ZrAuIn [F-43m] / DFT-r2SCAN / ε_s 24
alpha-zirconium tetrafluoride / DFT-r2SCAN (remark: without LO-TO splitting) / highest Γ-point phonon frequency 631 1/cm